Calculated properties

Formula	Space group	measured	Method	Result
C5H6O2S3Se	P21/c, No. 14	-	r²SCAN+rVV10 shifted to the HSE06 gap	refractive index at long wavelengths 1.99; electronic permittivity 3.98; refractive index at 589 nm 2.12; birefringence at long wavelengths 0.155; birefringence at 589 nm 0.236; onset of direct absorption at 1 per μm 2.66 eV
MgFeAlO4	P4122, No. 91	-	r²SCAN+U shifted to the HSE06 gap	refractive index at long wavelengths 1.87; electronic permittivity 3.50; refractive index at 589 nm 1.91; birefringence at long wavelengths 0.004; birefringence at 589 nm 0.003; Abbe number 27
KGdGe2O6	C2/c	-	r²SCAN shifted to the HSE06 gap	refractive index at long wavelengths 1.74; electronic permittivity 3.02; refractive index at 589 nm 1.76; birefringence at long wavelengths 0.040; birefringence at 589 nm 0.042; Abbe number 50
spinel Rb2Hg(CN)4	-	-	r²SCAN+rVV10 shifted to the HSE06 gap	refractive index at long wavelengths 1.51; electronic permittivity 2.28; refractive index at 589 nm 1.53; Abbe number 47; onset of direct absorption at 1 per μm 7.49 eV; calculated onset above band gap 0.05 eV
BaGaF5	P212121, No. 19	-	r²SCAN shifted to the HSE06 gap	refractive index at long wavelengths 1.51; electronic permittivity 2.28; refractive index at 589 nm 1.52; birefringence at long wavelengths 0.011; birefringence at 589 nm 0.012; Abbe number 100
Cs2RhCl4F2	C2/m, No. 12	-	r²SCAN+rVV10 shifted to the HSE06 gap	refractive index at long wavelengths 1.85; electronic permittivity 3.42; refractive index at 589 nm 1.76; birefringence at long wavelengths 0.148; birefringence at 589 nm 0.377; onset of direct absorption at 1 per μm 1.79 eV
Fr2TlFeO4	I-4	-	r²SCAN+U shifted to the HSE06 gap	refractive index at long wavelengths 2.04; electronic permittivity 4.15; refractive index at 589 nm 2.18; birefringence at long wavelengths 0.068; birefringence at 589 nm 0.073; onset of direct absorption at 1 per μm 2.71 eV
KClO3	Pnma, No. 62	KClO3 (P21/m): size of the birefringence 0.115 (at 589 nm); KClO3 (monoclinic, P21/m): refractive index 1.409 (at 589 nm, lower of two listed indices)	r²SCAN shifted to the HSE06 gap	refractive index at long wavelengths 1.57; electronic permittivity 2.47; refractive index at 589 nm 1.59; birefringence at long wavelengths 0.104; birefringence at 589 nm 0.109; Abbe number 58
CoICl	Pna21	-	r²SCAN+U+rVV10 shifted to the HSE06 gap	refractive index at long wavelengths 1.96; electronic permittivity 3.83; refractive index at 589 nm 2.04; birefringence at long wavelengths 0.075; birefringence at 589 nm 0.094; Abbe number 14
TmPaS4	P2/m, No. 10	-	r²SCAN+rVV10 shifted to the HSE06 gap	refractive index at long wavelengths 2.45; electronic permittivity 5.99; refractive index at 589 nm 2.64; birefringence at long wavelengths 0.291; birefringence at 589 nm 0.352; onset of direct absorption at 1 per μm 2.73 eV
Ba3GeO5	P-43m	Ba3GeO5 (tetragonal): refractive index 1.91 (at 589 nm, greatest principal value)	r²SCAN shifted to the HSE06 gap	refractive index at long wavelengths 1.82; electronic permittivity 3.32; refractive index at 589 nm 1.85; Abbe number 38; onset of direct absorption at 1 per μm 4.98 eV; calculated onset above band gap 1.11 eV
CuScSnSe3	P21/m	-	r²SCAN shifted to the HSE06 gap	refractive index at long wavelengths 3.30; electronic permittivity 10.9; refractive index at 589 nm 4.05; birefringence at long wavelengths 0.269; birefringence at 589 nm 0.716; onset of direct absorption at 1 per μm 2.09 eV
CaMnP2O7	P-1, No. 2	-	r²SCAN+U shifted to the HSE06 gap	refractive index at long wavelengths 1.67; electronic permittivity 2.80; refractive index at 589 nm 1.69; birefringence at long wavelengths 0.021; birefringence at 589 nm 0.021; Abbe number 71
Na2MgCoF7	Imma, No. 74	-	r²SCAN+U shifted to the HSE06 gap	refractive index at long wavelengths 1.44; electronic permittivity 2.08; refractive index at 589 nm 1.46; birefringence at long wavelengths 0.005; birefringence at 589 nm 0.007; Abbe number 37
LiSr2OsN4	P21/m, No. 11	-	r²SCAN shifted to the HSE06 gap	refractive index at long wavelengths 3.80; electronic permittivity 14.5; refractive index at 589 nm 1.91; birefringence at long wavelengths 0.656; birefringence at 589 nm 0.532; onset of direct absorption at 1 per μm 0.86 eV
YZrO3	C2	-	r²SCAN shifted to the HSE06 gap	refractive index at long wavelengths 2.53; electronic permittivity 6.42; refractive index at 589 nm 2.69; birefringence at long wavelengths 0.136; birefringence at 589 nm 0.601; onset of direct absorption at 1 per μm 1.25 eV
CaFeGe2O6	P21/c, No. 14	-	r²SCAN+U shifted to the HSE06 gap	refractive index at long wavelengths 1.87; electronic permittivity 3.50; refractive index at 589 nm 1.91; birefringence at long wavelengths 0.023; birefringence at 589 nm 0.028; onset of direct absorption at 1 per μm 3.79 eV
CoP2O6	C2/c, No. 15	-	r²SCAN+U shifted to the HSE06 gap	refractive index at long wavelengths 1.66; electronic permittivity 2.76; refractive index at 589 nm 1.67; birefringence at long wavelengths 0.042; birefringence at 589 nm 0.044; Abbe number 69
Bi2AlS4Cl	C2/m, No. 12	-	r²SCAN+rVV10 shifted to the HSE06 gap	refractive index at long wavelengths 2.89; electronic permittivity 8.35; refractive index at 589 nm 3.16; birefringence at long wavelengths 0.183; birefringence at 589 nm 0.217; onset of direct absorption at 1 per μm 2.84 eV
CuSO4	P21/m, No. 11	CuSO4 (chalcocyanite, Pnma): refractive index 1.733 (at 589 nm)	r²SCAN+rVV10 shifted to the HSE06 gap	refractive index at long wavelengths 1.73; electronic permittivity 2.99; refractive index at 589 nm 1.77; birefringence at long wavelengths 0.210; birefringence at 589 nm 0.241; Abbe number 25
KNa2TlCl6	R3, No. 146	-	r²SCAN+rVV10 shifted to the HSE06 gap	refractive index at long wavelengths 1.73; electronic permittivity 3.00; refractive index at 589 nm 1.78; birefringence at long wavelengths 0.000; birefringence at 589 nm 0.001; Abbe number 20
Cs3Ag3As2	R-3m, No. 166	-	r²SCAN+rVV10 shifted to the HSE06 gap	refractive index at long wavelengths 2.65; electronic permittivity 7.01; refractive index at 589 nm 3.26; birefringence at long wavelengths 0.008; birefringence at 589 nm 0.078; onset of direct absorption at 1 per μm 2.14 eV
CdHPO3	R-3, No. 148	-	r²SCAN shifted to the HSE06 gap	refractive index at long wavelengths 1.70; electronic permittivity 2.88; refractive index at 589 nm 1.72; birefringence at long wavelengths 0.001; birefringence at 589 nm 0.001; Abbe number 55
LaInPo2	Amm2	-	r²SCAN+rVV10 shifted to the HSE06 gap	refractive index at long wavelengths 4.79; electronic permittivity 22.9; refractive index at 589 nm 3.61; birefringence at long wavelengths 1.541; birefringence at 589 nm 2.511; onset of direct absorption at 1 per μm 0.43 eV